[r2SCAN meta-GGA] reduced-density amorphous InGaZnO4 (ρ = 4.75 g cm⁻³), H atom (of a hydroxyl; nearest O at 0.970 and 2.62 Å; its O has In at 2.18 Å (which has 5 O), In at 2.20 Å (6 O)) at interstitial H (charge +1; as a hydroxyl; nearest metals In at 2.6 Å, In at 2.6 Å, Ga at 2.8 Å, Zn at 3.4 Å and In at 3.5 Å) (remark: such values missed their lab check, which had only other elements; a learned potential made the glass): C_Q (e²qQ/h) of ²H = 0.292 MHz, asymmetry η_Q of the quadrupole coupling tensor = 0.03